Crystal	System	Functional	Remark	Solution energy (taking up monoclinic ZrO2 and giving off rutile TiO2) [eV per Zr]	Absolute value of the change in the vacuum potential jump on dopant incorporation [eV]
free-standing rutile (P42/mnm) TiO2(110) slab with 6 cation layers	1 Zr (on Ti) per 38 Å² 2×1 cell, clean faces, dopants at the film centre	PBEsol on r2SCAN+rVV10 geometries	not checked against measurements	0.635	0.21